Computed values

DFT (r2SCAN) run on 2H-WS2 (space group #194), N replacing S paired with N replacing S (N_S–N_S), 2H polytype, at the measured lattice, charge 0, Cs symmetry, local vibrational mode: the 3rd highest of 8, shared by the defect's N and N finished: mode kinetic energy fraction on one of the two defect N atoms = 0.47, fractional contribution to the mode's kinetic energy from the defect's other nitrogen atom = 0.45, tilt of the oscillation direction away from the c-axis for one of the two N atoms of the defect complex = 42 °
DFT (r2SCAN) run on CaF2 (space group Fm-3m), interstitial Co, in the lowest form on its migration path (remark: not checked against measurements) finished: defect relaxation volume in charge state +1 at EF = E_VBM = 9.6 Å³, relaxation volume of the defect with charge +1, electron chemical potential at the CBM = 20.4 Å³